First-principles data

Crystal, Functional, Remark, Result
the Σ17 (334)[1-10] symmetric tilt grain boundary in fcc Au, r2SCAN meta-GGA, not checked against measurements; a lower structure may exist; may depend on the cell's size, "reversible work of separation into plain, relaxed crystal faces 1.57 J/m^2"
(30-34)[1-210] STGB in hcp Ti, r2SCAN meta-GGA, not checked against measurements; r2SCAN puts another bulk phase lower, "reversible work of separation into plain, relaxed crystal faces 3.26 J/m^2"
asymmetric Σ3 (55-4)/(-1-18) tilt boundary about [1-10] in face-centred cubic copper, r2SCAN meta-GGA, not checked against measurements, "reversible work of separation into plain, relaxed crystal faces 2.82 J/m^2; ideal work of cleavage of the bulk crystal on the GB planes 3.50 J/m^2"
the Σ33 (554)[1-10] symmetric tilt grain boundary in fcc Al, r2SCAN meta-GGA, not checked against measurements, "reversible work of separation into plain, relaxed crystal faces 1.52 J/m^2; ideal work of cleavage of the bulk crystal on the GB planes 1.97 J/m^2"
Σ19 (32-50)[0001] symmetric tilt grain boundary in hcp Hf, r2SCAN meta-GGA, not checked against measurements; may depend on the cell's size, "reversible work of separation into plain, relaxed crystal faces 3.44 J/m^2"
m-ZrO2 (-102) twin boundary, r2SCAN meta-GGA, not checked against measurements, "reversible work of separation into plain, relaxed crystal faces 2.21 J/m^2; ideal work of cleavage of the bulk crystal on the GB planes 3.12 J/m^2"
Σ37 (750)[001] symmetric tilt grain boundary in bcc Nb, r2SCAN meta-GGA, not checked against measurements, "reversible work of separation into plain, relaxed crystal faces 3.85 J/m^2; ideal work of cleavage of the bulk crystal on the GB planes 4.65 J/m^2"
Σ81 (778)[1-10] symmetric tilt grain boundary in bcc W, r2SCAN meta-GGA, not checked against measurements, "reversible work of separation into plain, relaxed crystal faces 5.07 J/m^2; ideal work of cleavage of the bulk crystal on the GB planes 7.76 J/m^2"
(332) boundary between β-Sn grains tilted symmetrically about [1-10], r2SCAN meta-GGA, not checked against measurements; r2SCAN puts another bulk phase lower, "reversible work of separation into plain, relaxed crystal faces 0.92 J/m^2"
Σ19 (532)[-111] symmetric tilt grain boundary in diamond-cubic Si, r2SCAN meta-GGA, not checked against measurements, "reversible work of separation into plain, relaxed crystal faces 2.44 J/m^2; ideal work of cleavage of the bulk crystal on the GB planes 3.32 J/m^2"
the (11-22) twin boundary in WC-type MoP, r2SCAN meta-GGA, not checked against measurements, "reversible work of separation into plain, relaxed crystal faces 3.21 J/m^2; ideal work of cleavage of the bulk crystal on the GB planes 4.33 J/m^2"
Σ83 [11-2](735) symmetric tilt GB in FCC Ag, r2SCAN meta-GGA, not checked against measurements, "reversible work of separation into plain, relaxed crystal faces 1.58 J/m^2; ideal work of cleavage of the bulk crystal on the GB planes 2.13 J/m^2"
Σ73 (830)[001] symmetric tilt grain boundary in fcc Rh, r2SCAN meta-GGA, not checked against measurements, "reversible work of separation into plain, relaxed crystal faces 4.00 J/m^2; ideal work of cleavage of the bulk crystal on the GB planes 5.60 J/m^2"
Σ51 (117)[1-10] symmetric tilt grain boundary in diamond-cubic Ge, r2SCAN meta-GGA, not checked against measurements; may depend on the cell's size, "reversible work of separation into plain, relaxed crystal faces 2.25 J/m^2"
the Σ99 (557)[1-10] symmetric tilt grain boundary in diamond-cubic C, r2SCAN meta-GGA, not checked against measurements; a lower structure may exist, "reversible work of separation into plain, relaxed crystal faces 7.92 J/m^2"
(41-52) twin boundary of WC (WC structure), r2SCAN meta-GGA, not checked against measurements, "reversible work of separation into plain, relaxed crystal faces 4.55 J/m^2; ideal work of cleavage of the bulk crystal on the GB planes 8.47 J/m^2"